{"formula": "SrLuCuS3", "sg": "Cmcm", "xc": "HSE06 hybrid DFT", "computed smallest valence-to-conduction band separation at the same k-point [eV]": 2.50, "computed E_g (with SOC) [eV]": 2.26}
{"formula": "B₁₀H₄K₄O₁₉", "sg": "C2/c", "xc": "r2SCAN meta-GGA", "computed smallest valence-to-conduction band separation at the same k-point [eV]": 5.84}
{"formula": "CeO₈PuY₂", "sg": "Pmmm", "xc": "HSE06 hybrid DFT", "computed smallest valence-to-conduction band separation at the same k-point [eV]": 1.62}
{"formula": "Cl₆CsK₂Na₃", "sg": "C2/m", "xc": "r2SCAN+rVV10", "computed smallest valence-to-conduction band separation at the same k-point [eV]": 5.48}